Within DFT (PBEsol), V2AgO6 [P-1] (at 4 GPa) is found to have a largest O–ligand distance in the first coordination shell of 2.034 Å and a (V − V0)/V0 of -17.13 %. CdPt5Si [P4/mmm] was studied in r2SCAN meta-GGA, where its DOS within ~0.2 eV of EF equals 0.574 states/eV per atom, its VRH shear modulus G equals 65.41 GPa, its isotropic Young's modulus in the Voigt–Reuss–Hill (VRH) scheme equals 178.0 GPa, its elastic stiffness coefficient c11 equals 284.9 GPa, its elastic stiffness coefficient c12 equals 207.3 GPa and its elastic stiffness coefficient c13 equals 163.7 GPa. Co8Ni [I4/mmm] was studied in DFT (PBEsol), where its E_form equals 0.0 eV/atom. Within DFT (PBEsol), ZrCaN2 [Imma] is found to have a mean atomic volume of 13 Å^3/atom.